FeSi-type RuSi (P213), neutral Ru vacancy, 32-atom cell, Ru-rich / DFT (PBE) (remark: doubtful: it includes the strain energy of another functional's geometry) / defect formation energy: 1.1 eV
zinc-blende gallium(III) arsenide / GW (G₀W₀@PBE) / computed bandgap: 0.9 eV; vs measured: band gap 1.5 eV (0 K)
tetragonal FeTe (P4/nmm) / rev-vdW-DF2 / DOS within ~0.2 eV of E<sub>F</sub>: 0.711 states/eV per atom / mean carrier speed at the Fermi energy: 2.895 10⁵ m/s / spin polarisation in the vicinity of the Fermi level: 14.44 % / maximum spin magnetic moment on a single atom: 1.972 μB; vs measured: ordered moment 2 μB (for Fe)
PdCo<sub>2</sub>Fe<sub>3</sub> (Cmmm, no. 65) / MACE-MPA-0 (machine-learned potential) (remark: doubtful: it relaxed to a cell whose proportions differ from the given one's by over 8%) / bulk modulus B<sub>0</sub>: 193 GPa
FeC<sub>2</sub>N<sub>2</sub>Te<sub>2</sub> (C2/m, no. 12), sheet, 1-layer / hybrid DFT (HSE06) / computed bandgap: 2.3 eV
NiTiGe<sub>2</sub>(100) slab (Pmn2<sub>1</sub>, no. 31), 3.9 Å thick / DFT (PBEsol) / DOS within ~0.2 eV of E<sub>F</sub>: 0.621 states/eV per atom
platinum ditelluride (PtTe<sub>2</sub>), (10-10) film, thickness of about 10 Å, with substitution of the outermost Te by Se / DFT (PBEsol) / DOS within ~0.2 eV of E<sub>F</sub>: 0.627 states/eV per atom
IrTiSi<sub>2</sub>(001) slab (P2<sub>1</sub>/m, no. 11), 12.0 Å thick / DFT (PBEsol) / surface formation energy: 2.1 J/m²
CdZn<sub>3</sub>Cl<sub>8</sub> (R-3m, no. 166), neutral cadmium on the zinc site (CdZn), 24-atom cell, chemical potentials of the pure elements / rev-vdW-DF2 / defect formation energy: 0.1 eV
TiCeS<sub>2</sub> (R-3m, no. 166) / DFT (PBEsol) / a-axis length: 3.734 Å / unit-cell parameter c: 17.87 Å / density ρ: 5.821 g/cm3 / average nearest-neighbor distance: 2.565 Å / shortest interatomic distance: 2.503 Å
Pt<sub>2</sub>Ti<sub>2</sub>GeSi(11-20) slab (R3m, no. 160), 4.2 Å thick / DFT (r2SCAN) / electron affinity (EA): 4.2 eV
Ag3CuNi2Sn2 (Amm2), neutral Ag vacancy (next to 4 Ag, 4 Ni and 4 Sn), 32-atom cell, from the pure elements / MACE-MPA-0 (machine-learned potential) / defect formation energy: 0.2 eV
In (Im-3m), (110) surface, 7.9 Å film / PET-OMat-S (machine-learned potential) / surface formation energy: 0.2 J/m²; vs measured: In (I4/mmm): mean surface energy 0.6 J/m²
HgCdTe<sub>2</sub> (P3m1, no. 156), neutral cadmium vacancy (VCd), 36-atom cell, chemical potentials of the pure elements / PET-OMat-S (machine-learned potential) / defect formation energy: 2.0 eV
Al<sub>5</sub>InN<sub>6</sub> (P3m1, no. 156), substitutional carbon impurity at the nitrogen site (CN) (site 4 of 6), x_C = 16.7% / DFT (LDA) / a-axis length: 3.137 Å / unit-cell parameter c: 15.72 Å / average bond length at the dopant site (4 nearest neighbors): 2.094 Å / volume change per atom: 1.219 %
SnGe<sub>3</sub>S<sub>6</sub>Se<sub>2</sub> (P1, no. 1) / DFT (PBEsol) (remark: doubtful) / m<sub>h</sub>* (harmonic average over directions): 0.580 m_0
4H-tin(IV) sulfide, sheet, 2L / PBE+D3(BJ) / electron affinity (EA): 5.3 eV; vs measured: SnS2 (P-3m1): electron affinity 4.2 eV
TiW (P21/m), (001) surface, 10.3 Å film / DFT (PBEsol) / work function: 3.5 eV
ZnCd<sub>2</sub>MgTe<sub>4</sub>(010) slab (Cm, no. 8), 4.6 Å thick / PW91 / computed direct gap E<sub>g</sub>,dir: 2.392 eV
ZnCdO<sub>2</sub> (Pmn2<sub>1</sub>, no. 31), neutral oxygen self-interstitial (O<sub>i</sub>), 32-atom simulation cell / hybrid DFT (HSE06) / computed widest gap in the density of states around E<sub>F</sub>: 1.876 eV / computed HOMO-LUMO energy gap ΔE<sub>HL</sub>: 1.876 eV
TiZrSi<sub>4</sub> (Amm2, no. 38), neutral silicon vacancy (VSi) (site 3 of 4), 30-atom simulation cell / DFT (LDA) / DOS within ~0.4 eV of E<sub>F</sub>: 0.307 states/eV per atom
BiInCa<sub>2</sub>Sr<sub>2</sub> (Pmm2, no. 25) / SCAN / computed bandgap: 0.0 eV
MoTiN<sub>2</sub> (P-6m2, no. 187), substitutional oxygen impurity at the nitrogen site (ON), 1 of 18 replaced / DFT (PBEsol) / energy of substitution: -0.8 eV
scandium aluminate (ScAlO<sub>3</sub>) (R3m, no. 160) / SevenNet-l3i5+D3(BJ) (machine-learned potential) / heat of formation: -3.3 eV/atom
SnGe2SiO8 (P2), neutral Si-on-Ge antisite (site 1 of 2), 24-atom cell, from the pure elements / DFT (LDA) / defect formation energy: -2.9 eV
SiSSe (P3m1, no. 156) / r²SCAN+rVV10 / computed bandgap: 1.0 eV
ZrSiN<sub>2</sub>O (Cc, no. 9) / DFT (PBE) (remark: doubtful) / m<sub>h</sub>* (harmonic average over directions): 1.965 m_0
CsKBr2 (R-3m) / DFT (PBE) (remark: without LO-TO splitting) / maximum zone-center phonon frequency (no LO-TO splitting): 108 cm^-1
Mn2NiO3 (P-3m1), neutral Mn-on-Ni antisite, 48-atom cell, from the pure elements / DFT (PBE) / defect formation energy: -1.2 eV
In2SeS (R3m) / DFT (LDA) / electron effective mass m*: 0.09 m_0
Sn2Ge2S5Se3 (Cm) / DFT (PBEsol) / ΔH<sub>mix</sub> relative to Sn<sub>4</sub>S<sub>5</sub>Se<sub>3</sub> (Cm) and Ge<sub>4</sub>S<sub>5</sub>Se<sub>3</sub> (Cm): 11.23 meV per atom
hafnium titanate (HfTiO<sub>4</sub>) (Cm, no. 8) / B3LYP / computed widest gap in the density of states around E<sub>F</sub>: 4.951 eV / computed HOMO-LUMO energy gap ΔE<sub>HL</sub>: 4.951 eV; vs measured: HfTiO4 (orthorhombic, Pbcn): optical gap 3.42 eV (film, annealed, indirect allowed transition, XPS Hf:Ti 0.38:0.62, optical absorption)